When Al3BaPt (space group I4mm) is calculated with r2SCAN, the coherence length without defects in r2SCAN is 684 nm, the London penetration depth without defects in r2SCAN is 50 nm, the product of λ and the phonons' mean square energy is 196 meV² and the logarithmic mean energy of the phonons that couple in r2SCAN is 14.5 meV.